Computed values

- Cs2SiH2F4 (space group C2/m, no. 12), (010) facet, thickness t = 8.8 Å: optB88-vdW computed smallest direct gap 4.697 eV
- LaLi2NaP2 (space group P-3m1, no. 164), (11-20) facet, thickness t = 4.3 Å: HSE12 computed smallest direct gap 2.189 eV
- NaRbS (space group P4/nmm, no. 129), (100) facet, thickness t = 4.7 Å: sX-LDA computed smallest direct gap 1.956 eV
- BaAg2SiSe2Te2 (space group Fmm2), (110) surface, 7.3 Å film: HISS computed smallest direct gap 2.763 eV